First-principles data

Calculations on a vacancy of Hf in monoclinic HfO2 (space group P21/c) (charge +1, spin 1/2, about C1 symmetry, nucleus: O with 2 O at 1.41 to 1.43 Å and 1 Hf at 2.68 Å, part of the defect, 3.16 Å from the atom with the most spin) with DFT-HSE06 (remark: a lower, rearranged state exists; the state is in doubt) yield a ¹⁷O isotropic hyperfine coupling constant of -2.50 MHz, an A_dip(¹⁷O) (A∥ = A_iso + 2A_dip) of -0.46 MHz, an electric quadrupole interaction constant eQV_zz/h of O-17 of 22.0 MHz, an EFG asymmetry parameter η of 0.51, a net spin within the atom's Voronoi cell of 0.002 electrons and a net p-electron spin within the atom's projector augmented-wave sphere of 0.001 electrons.
With PBEsol on HSE06 geometries, we obtain for the Ge–vacancy complex (GeSi–VO) in low quartz (SiO2) (charge -1, spin 1/2, about C1 symmetry, nucleus: O with 2 Si at 1.60 to 1.66 Å, 3.45 Å from the atom with the most spin) (remark: a lower, rearranged state exists) a ¹⁷O isotropic hyperfine coupling constant of -37.4 MHz, an A_dip(¹⁷O) (A∥ = A_iso + 2A_dip) of -2.00 MHz, an electric quadrupole interaction constant eQV_zz/h of O-17 of -5.36 MHz and a net spin within the atom's Voronoi cell of 0.015 electrons.
Calculations on a substitutional Ge impurity at the Al site (GeAl) in corundum (Al2O3) (charge 0, spin 1/2, about C3 symmetry, nucleus: O with 3 Al at 1.85 to 1.97 Å and 1 Ge at 2.12 Å, 2.12 Å from the atom with the most spin, mean of 3 alike) with PBEsol on HSE06 geometries (remark: this charge is never the stable one) yield a ¹⁷O isotropic hyperfine coupling constant of -50.0 MHz, an A_dip(¹⁷O) (A∥ = A_iso + 2A_dip) of -9.97 MHz, an electric quadrupole interaction constant eQV_zz/h of O-17 of 2.19 MHz and a net spin within the atom's Voronoi cell of 0.064 electrons.
With r²SCAN on HSE06 geometries, we obtain for the N–H complex (N_O–H_i) in argutite (GeO2) (charge +1, spin 1/2, about Cs symmetry, nucleus: O with 3 Ge at 1.88 to 1.91 Å, 2.69 Å from the atom with the most spin, mean of 2 alike) (remark: in a test radical the isotropic part was over 25% off the all-electron value) a ¹⁷O isotropic hyperfine coupling constant of -1.94 MHz and an A_dip(¹⁷O) (A∥ = A_iso + 2A_dip) of -2.89 MHz.
Calculations on a substitutional Ge impurity at the Hf site (GeHf) in ordered Hf0.5Zr0.5O2 (space group Pc, #7) (polar orthorhombic phase, Hf and Zr in alternate (001) planes, charge -1, spin 1/2, about C1 symmetry, nucleus: O with 1 Ge at 1.85 Å and 2 Zr at 2.06 to 2.21 Å, 1.85 Å from the atom with the most spin) with DFT-HSE06 (remark: this charge is never the stable one) yield a ¹⁷O isotropic hyperfine coupling constant of -25.4 MHz, an A_dip(¹⁷O) (A∥ = A_iso + 2A_dip) of -7.51 MHz, an electric quadrupole interaction constant eQV_zz/h of O-17 of -4.31 MHz, an EFG asymmetry parameter η of 0.62, a net spin within the atom's Voronoi cell of 0.044 electrons and a s-orbital spin population in the atom's PAW sphere of 0.003 electrons.
With r²SCAN on HSE06 geometries, we obtain for a substitutional Cu impurity at the Ti site (CuTi) in rutile (TiO2) (charge -2, spin 1/2, about C2h symmetry, nucleus: O with 2 Ti at 1.85 to 1.94 Å and 1 Cu at 1.97 Å, 1.97 Å from the atom with the most spin, mean of 2 alike) (remark: in a test radical the isotropic part was over 25% off the all-electron value) a ¹⁷O isotropic hyperfine coupling constant of -44.4 MHz and an A_dip(¹⁷O) (A∥ = A_iso + 2A_dip) of -14.4 MHz.
With r²SCAN on HSE06 geometries, we obtain for the N–N complex (NO–NO) in beta-Ga2O3 (charge -1, spin 1/2, on the O site with 3 Ga at a mean 1.87 Å and the O site with 3 Ga at a mean 1.87 Å, about C2h symmetry, nucleus: O with 3 Ga at 1.84 to 1.95 Å, 3.15 Å from the atom with the most spin, mean of 2 alike) (remark: this charge is never the stable one; in a test radical the isotropic part was over 25% off the all-electron value) a ¹⁷O isotropic hyperfine coupling constant of -2.30 MHz and an A_dip(¹⁷O) (A∥ = A_iso + 2A_dip) of -1.82 MHz.
With PBEsol on HSE06 geometries, we obtain for a substitutional Pt impurity at the Ga site (PtGa) in ZnGaInO4 (space group P2/m, #10) (Ga and Zn ordered in rows, charge 0, spin 1/2, about Cs symmetry, nucleus: O with 2 Ga at 1.88 to 2.15 Å and 2 Zn at 1.99 Å, 3.61 Å from the atom with the most spin) a ¹⁷O isotropic hyperfine coupling constant of -14.6 MHz, an A_dip(¹⁷O) (A∥ = A_iso + 2A_dip) of -1.40 MHz and a net spin within the atom's Voronoi cell of 0.012 electrons.
With DD-PBE0 on HSE06 geometries, we obtain for a substitutional Sb impurity at the Zr site (SbZr) in monoclinic ZrO2 (charge 0, spin 1/2, about C1 symmetry, nucleus: O with 3 Zr at 2.11 to 2.22 Å, 2.55 Å from the atom with the most spin) (remark: this charge is never the stable one) a ¹⁷O isotropic hyperfine coupling constant of -18.1 MHz, an A_dip(¹⁷O) (A∥ = A_iso + 2A_dip) of -6.38 MHz and a net spin within the atom's Voronoi cell of 0.045 electrons.
With PBEsol on HSE06 geometries, we obtain for the B–vacancy complex (BSi–VN) in Si2N2O (space group Cmc21, #36) (charge -1, spin 1/2, about C1 symmetry, nucleus: O with 2 Si at 1.61 to 1.65 Å, 4.71 Å from the atom with the most spin) (remark: this charge is never the stable one) a ¹⁷O isotropic hyperfine coupling constant of -36.9 MHz, an A_dip(¹⁷O) (A∥ = A_iso + 2A_dip) of -5.03 MHz, an electric quadrupole interaction constant eQV_zz/h of O-17 of -4.60 MHz and a net spin within the atom's Voronoi cell of 0.037 electrons.
With DFT-HSE06, we obtain for a substitutional N impurity at the O site (NO) in zincite (ZnO) (charge +2, spin 1/2, about Cs symmetry, nucleus: O with 4 Zn at 1.96 to 1.99 Å, 3.28 Å from the atom with the most spin, mean of 2 alike) (remark: this charge is never the stable one) a ¹⁷O isotropic hyperfine coupling constant of -8.26 MHz, an A_dip(¹⁷O) (A∥ = A_iso + 2A_dip) of -3.00 MHz, an electric quadrupole interaction constant eQV_zz/h of O-17 of -0.68 MHz, an EFG asymmetry parameter η of 0.51, a net spin within the atom's Voronoi cell of 0.017 electrons and a s-orbital spin population in the atom's PAW sphere of 0.001 electrons.